PBE0-D3(BJ)//ωB97X-D3(BJ) gives an intermediate of the gas-phase oxidative addition Rh(acac)(CO) + CH4 → RhH(acac)(CH3)(CO) (singlet, with both the old and the new bonds; acac: acetylacetonate) (remark: not checked against measurements) an enthalpy relative to the separated reactants at 298 K of -58.9 kJ/mol.
transition-state theory on optB88-vdW//r2SCAN+rVV10 predicts that RuO4 adsorbed on β-Si3N4(0001) with Si-H and NH surface densities of 6.0 and 6.0 nm⁻² (A = 1.50 nm², P = 10 Pa) (remark: not checked against measurements; an electron probably moves on adsorption) has a log10 of the equilibrium site occupancy (fraction of sites) by the intact molecule at 250 °C, neglecting reactions of -6.3.
r2SCAN gives a Zn atom (neighbours O at 1.88, 1.94 and 2.04 Å; nearest metal Ga at 3.00 Å; 1.89 Å from the defect) with the most spin in its sphere at an O vacancy (charge +1; the missing O was bonded to 4 Zn; nearest metals Zn at 1.9 Å, Zn at 2.0 Å, Zn at 2.3 Å, Zn at 2.5 Å and Zn at 2.6 Å) in amorphous In-Ga-Zn oxide (In:Ga:Zn = 1:3:6) (remark: not checked against measurements; a learned potential made the glass; it may ionize in a larger cell; the isotropic part lacks core polarization; this form is never the stable one in HSE06) an A_iso(⁶⁷Zn) of 175 MHz, a principal ⁶⁷Zn hyperfine coupling constant of smallest magnitude of 166 MHz, a ⁶⁷Zn hyperfine principal value (intermediate in magnitude) of 172 MHz and a ⁶⁷Zn hyperfine principal value (largest in magnitude) of 188 MHz.
HSE06 gives the Va_C defect in C (space group Fd-3m, cubic) (charge +1, spin 1/2, about C2v symmetry, nucleus: C with 4 C at 1.48 to 1.55 Å, 1.48 Å from the atom with the most spin, mean of 2 alike) an isotropic ¹³C hyperfine coupling constant of -12.7 MHz, a dipolar ¹³C hyperfine coupling constant T (A∥ = a_iso + 2T) of 2.09 MHz, an integrated spin magnetization in the atom's Voronoi volume of 0.004 electrons, a s-orbital spin population in the atom's PAW sphere of -0.002 electrons and a p-projected spin magnetization within the atom's PAW sphere of -0.007 electrons.
HSE06 gives amorphous indium gallium zinc oxide (In:Ga:Zn = 1:3:2 in atomic ratio) with interstitial hydrogen (mean over 8 sites with 1 In and 1 Zn nearby) (remark: a learned potential made the glass; not checked against measurements; in r2SCAN it would probably ionise first at some sites) a lowest saddle-point energy relative to the initial site for one H hop between metals, q = -1 of 0.70 eV.
r2SCAN predicts that Si substituting for Al at the Σ5 (310)[001] symmetric tilt grain boundary in CsCl-type RhAl (substituting on the most open Al site, one solute atom per 0.84 nm²) (remark: not checked against measurements) has a segregation energy from substitutional solution in the RhAl bulk (negative when the solute is bound) of -0.18 eV.
ωB97M-V/C-PCM//B3LYP-D4 gives the cleavage of the V–O bond by H3PO4 in water for the VO(OH)2-OVO(OH)2 cluster model of V2O5 (3 additional explicit water molecules, 1 M etchant, pathway in which the metal first binds the incoming group) (remark: this method missed its lab check; the change with temperature is unreliable; the metal has fewer neighbors than in many solids, so may react far more easily than its film; the metal may hold too few waters; ωB97M-V's barriers on metals are below measured ones; forms with a further bridge, which can be much lower, were left out) a base-10 logarithm of the per-bond Eyring rate in s⁻¹ at 80 °C and an etchant concentration of 1 mol L⁻¹ of 3.0 and a base-10 logarithm of the per-bond Eyring rate in s⁻¹ at 160 °C and an etchant concentration of 1 mol L⁻¹ of 2.6.
r2SCAN predicts that an In atom (bonded to 6 O at 2.09 to 2.33 Å) in amorphous In-Zn oxide (In:Zn = 1:1) (defect-free, quenched sample 4) (remark: such values missed their lab check, which had only other elements; a learned potential made the glass) has a ¹¹⁵In NQCC (C_Q) of -239 MHz and a quadrupolar asymmetry of 0.51.
r2SCAN-D4/SMD//B3LYP-D4 predicts that the aqueous cleavage of the Si-Si bond of SiH(OSiH3)2-SiH3 (a cluster model of silicon's native oxide) by F⁻ (explicit solvation by 3 further H2O, 1 mol dm⁻³ etchant, by an associative mechanism) (remark: this method missed its lab check; B3LYP-D4 and ωB97M-V disagree, so the saddle may be misplaced) has a Gibbs energy of activation at 25 °C taken as the largest increase from the reactants or any preceding minimum of 55.6 kJ/mol and a base-10 logarithm of the per-bond Eyring rate in s⁻¹ at 25 °C and an etchant concentration of 1 mol L⁻¹ of 3.0.
PBE0-D3(BJ) predicts that gaseous Al(CH3CH(CH2)CH3)I2 has a bond length between the central Al atom and the ligand C atom of 1.945 angstrom, a bond length between the central Al atom and the ligand I atom of 2.472 angstrom, an intrinsic atomic orbital charge of the central Al atom of 0.69 e and a QTAIM charge on the central Al atom of 2.18 e.
r2SCAN with HSE06 band edges gives the As_i defect in Al7ScN8 (space group Cm, monoclinic) (ordered alloy, chemical potentials referenced to the elemental phases) (remark: a lower state may be missing; not checked against measurements) a defect formation energy with E_F halfway between the VBM and CBM of 7.20 eV and a most stable charge state with the Fermi level at midgap of 0.00 e.
r2SCAN gives Al at the Σ5 (310)[001] symmetric tilt grain boundary in fcc Cu (most stable site, one solute atom per 0.81 nm²) a r_min(Al–Cu) measured from the solute of 2.59 angstrom, a Bader charge of the Al solute of 1.41 e and an aluminum solute atomic volume from Voronoi analysis of 14.3 Å³.
B2GP-PLYP-D3(BJ)//ωB97X-D3(BJ) predicts that the reaction BF3(OH2)(g) + e⁻ → BF2(OH2)⁻(g, weakly bound fragment complex) + F(g) (remark: not checked against measurements) has a thermodynamic threshold energy at 0 K of 5.86 eV.
rev-vdW-DF2 gives (CH3)2NNH2(a) → N(CH3)2(a) + NH2(a) on the tungsten (110) surface (remark: this method missed its lab check) an activation barrier relative to the adsorbed reactant of 0.29 eV and a transition-state energy relative to the gas-phase reactant of -1.59 eV.
r2SCAN-D4//ωB97X-D3(BJ) predicts that the gas-phase dissociative electron attachment e⁻ + Zr(NMe2)2(OH)2 → Zr(NMe2)(OH)2⁻ + NMe2 (remark: not checked against measurements) has a thermodynamic threshold energy at 0 K of 3.30 eV.
CCSD(T)//ωB97X-D3(BJ) predicts that the gas-phase dissociative ionization e⁻ + SnMe2(OH)2 → SnMe2(OH) + OH⁺ + 2 e⁻ (remark: not checked against measurements) has a thermodynamic threshold energy at 0 K of 17.08 eV.